{"formula": "ordered Ta0.25Nb0.75N", "sg": "Pmm2", "case": "neutral Nb monovacancy (site 1 of 3), simulation box of 32 atoms", "xc": "DFT (PBEsol)", "density of states within about 0.4 eV of the Fermi level [states/eV per atom]": 0.261}
{"formula": "PAsO4", "sg": "Pnma", "case": "sheet, 1 layer", "xc": "rev-vdW-DF2", "mean electron effective mass [electron masses]": 1.67}
{"formula": "w-aluminium nitride", "case": "(10-10) facet, thickness t = 10.8 Å", "xc": "HSE06@PBE", "calculated smallest direct gap [eV]": 3.929, "experimental value": "bulk AlN (2H, P63mc): band gap 6.2 eV (300 K)"}
{"formula": "vacancy-ordered double perovskite Rb2PtCl6", "sg": "Fm-3m", "case": "neutral Pt vacancy, 36-atom cell, from the pure elements", "xc": "DFT (PBE)", "formation energy [eV]": 5.67}
{"formula": "ordered Sr1.5Ca1.5Hg2", "sg": "Amm2", "case": "Al-for-Hg substitution (site 3 of 3), dopant: Al, 25%", "xc": "rSCAN", "density of states within about 0.4 eV of the Fermi level [states/eV per atom]": 0.859}
{"formula": "TaWS4", "sg": "Cm", "case": "sheet, 4L", "xc": "r²SCAN+D3(BJ)-ATM", "density of states within about 0.2 eV of the Fermi level [states/eV per atom]": 0.350}
{"formula": "HfZrO4", "sg": "I-4m2", "xc": "MACE-MPA-0+D3(BJ) (machine-learned potential)", "elastic constant C44 [GPa]": 16.60}
{"formula": "tetragonal germanium oxide", "case": "(001) facet, thickness t = 4.4 Å", "xc": "DFT (PBE)", "electron affinity [eV]": 6.36}
{"formula": "marcasite-type ruthenium diarsenide", "case": "Sn-for-As substitution, sublattice concentration 1/16", "xc": "r²SCAN+rVV10", "calculated gap between filled and empty levels [eV]": 0.000}
{"formula": "ordered PtGe0.5Si0.5", "sg": "Pmc2_1", "case": "(010) facet, thickness t = 6.0 Å", "xc": "DFT-LDA", "mean distance to the nearest neighbour [Å]": 2.351, "distance between the film's outermost nuclei [Å]": 4.440, "shortest distance between two atoms [Å]": 2.299}
{"formula": "Hf2Zr2TiWN6", "sg": "C2", "xc": "vdW-DF-cx", "density of states within about 0.4 eV of the Fermi level [states/eV per atom]": 0.367, "energy of mixing from HfZrTiN3 and HfZrWN3 in the Imm2 structure [meV/atom]": -11.62}
{"formula": "Mg5AlZn2", "sg": "Amm2", "xc": "SevenNet-l3i5 (machine-learned potential)", "remark": "doubtful: the cell and its end members may not have kept one structure", "energy of mixing from Mg5Al3 and Mg5Zn3 in the Amm2 structure [meV/atom]": -2.571}
{"formula": "GeSi4C", "sg": "P3m1", "case": "(11-20) facet, thickness t = 3.6 Å", "xc": "DFT-LDA", "remark": "doubtful: it includes the strain energy of another functional's geometry", "surface energy [J/m²]": 0.81}
{"formula": "TiSi (titanium monosilicide)", "sg": "Cmmm", "case": "neutral Si monovacancy, Ti-rich environment, 32 atoms per supercell", "xc": "DFT (PBEsol)", "formation energy [eV]": 1.04}
{"formula": "sulvanite-type copper tantalum selenide", "xc": "r2SCAN meta-GGA", "formation energy [eV per atom]": -0.60}
{"formula": "epsilon-Ag3Sn", "sg": "Pmmn", "case": "(100) facet, thickness t = 4.8 Å", "xc": "WC", "remark": "doubtful: it includes the strain energy of another functional's geometry", "surface energy [J/m²]": 0.78}